Computed values

According to r²SCAN, ZrCu2Cd (Fm-3m) has a bulk elastic modulus of 127 GPa. At the r²SCAN+rVV10 level, Ba5In4Bi5 (P4nc) shows a bulk elastic modulus of 34 GPa. At the Boltzmann equation in r²SCAN+rVV10, with I's mass set to 66.4 level, lanthanum oxyiodide (LaOI) (P4/nmm) (temperature: 300, mass of: I, mass: 66.4) shows a share of κ_lat due to interband phonon tunnelling at room temperature (r2SCAN, Boltzmann equation, mass substitution on one element) of 1.26 %, a four-phonon scattering fraction for heat-carrying modes at room temperature from the Boltzmann transport equation with r2SCAN and an altered atomic mass for one element of 8.7 %, a phonon MFP at 50% κ_L accumulation at room temperature from the r2SCAN BTE with the atomic mass of one element modified of 35.5 nm, a r2SCAN phonon thermal conductivity in the a direction at room temperature from Boltzmann transport theory with one element's mass artificially altered of 10.91 W m⁻¹ K⁻¹, a κ_l,b (300 K, BTE, r2SCAN, mass substitution on one element) of 10.91 W m⁻¹ K⁻¹ and a κ_L along c at room temperature (r2SCAN BTE, mass of one atomic species changed) of 1.12 W m⁻¹ K⁻¹. At the r²SCAN+rVV10 level, As2Te2S (P21/c) shows a net spin moment of 0.00 μ_B/atom. At the r²SCAN+rVV10 level, RbTl2Sn2 (1 0 1) (I4/mmm) shows an E_surf of 0.48 J m⁻². At the r²SCAN level, InGeO2 (R-3m) shows an elastic shear modulus of 52 GPa and a Young's modulus of 137 GPa. At the r²SCAN level, Mg3Pt5 (Cmmm) shows an elastic shear modulus of 74 GPa and a Young's modulus of 193 GPa. At the an independent-particle absorption spectrum (r²SCAN, shifted to HSE06's gap) level, silicon monoselenide (SiSe) (Pnma) shows a calculated absorption onset relative to the band gap of 1.07 eV, a birefringence at 589 nm of 0.579 and a refractive index at 589 nm of 4.47. According to HSE, Sn2GeSi (I-42d) has a HSE06 lattice thermal conductivity in the a direction at room temperature from the phonon BTE of 62.94 W m⁻¹ K⁻¹, a bb component of the lattice thermal conductivity tensor at room temperature (BTE with HSE06 force constants) of 62.94 W m⁻¹ K⁻¹, a lattice part of the thermal conductivity parallel to c at room temperature (Boltzmann transport theory, HSE06 hybrid DFT) of 59.80 W m⁻¹ K⁻¹, a Λ at κ_cum/κ_L = 0.5 (HSE06 phonon BTE, 300 K) of 2159.4 nm, a Tr(κ_L)/3 of the isotope-pure crystal at room temperature from the phonon Boltzmann equation with HSE06 of 70.47 W m⁻¹ K⁻¹ and a fractional four-phonon scattering rate Γ_4/Γ_tot of heat-carrying phonons at room temperature from the HSE06 Boltzmann transport equation (BTE) of 19.5 %. According to r²SCAN, from the optical spectrum, Ga11S16 (P-4m2) has a free-carrier plasma frequency ω_p of 2.33 eV. At the Meep, on r²SCAN level, Nd5Mg2 (C2/c) shows an extinction ratio of the wire grid at 193 nm of 7.1 dB and a wire-grid transmittance T at λ = 193 nm of 23 %. At the r²SCAN level, Y2ZrN3 (P-3m1) shows an absolute reflectance anisotropy between polarizations at 633 nm of 34 points, a mean imaginary relative permittivity ε″ due to interband transitions in the 800–2500 nm range of 12.5, a volume-normalized absorption cross-section of a small spherical particle in water, averaged over λ = 700–1350 nm of 28.8 μm² per μm³ and a volume-normalized absorption cross-section of a small spherical particle in water, averaged over λ = 400–700 nm of 13.6 μm² per μm³. At the r²SCAN+rVV10 with independent particles and HSE06's gap, where absorption reaches 1 per μm level, InGaSe3 (P61) shows a photon energy at which the absorption coefficient reaches 1 μm⁻¹ of 2.44 eV. According to r²SCAN, NaTbO2 (I41/amd) has a r2SCAN-BTE phonon thermal conductivity at room temperature, maximised over all directions of 7.49 W m⁻¹ K⁻¹. At the HSE level, BiScO4 (P2/c) shows a calculated bandgap energy of 2.56 eV. According to phonons alone in r²SCAN, at 300 K, Zr3Nb2Si3 (P63/mcm) has an electron mean free path λ at room temperature (r2SCAN, with any SOC correction) of 4.0 nm and a resistivity due to phonon scattering at room temperature, calculated with the r2SCAN functional and any correction for spin-orbit interaction of 60.09 μΩ cm.